Calculated properties

r²SCAN gives a (21-31)-oriented surface of Er2GaAl3 in #166 a work function of 3.52 eV.